Simulation summary

* D022 MoAl₃: PET-OMat-S (machine-learned potential) (remark: without LO-TO splitting) highest zone-center phonon 366 cm⁻¹
* Na₂AuScF₆ (Fm3̄m, no. 225): DFT (PBEsol) (remark: without LO-TO splitting) highest zone-center phonon 554 cm⁻¹
* ZrSe (P6₃/mmc, no. 194), on the lattice of ZrTe: DFT (PBEsol) (remark: without LO-TO splitting) highest zone-center phonon 145 cm⁻¹
* rock-salt NbC (Fm-3m): PET-MAD-S 1.6 (machine-learned potential) (remark: without LO-TO splitting) highest zone-center phonon 409 cm⁻¹; vs experimental value: zone-centre TO phonon = 17 THz (zone-centre optical mode, TO and LO not distinguished)